rev-vdW-DF2 gives AgPb7I16 [C2/m] a ΔE_f of -0.6 eV/atom.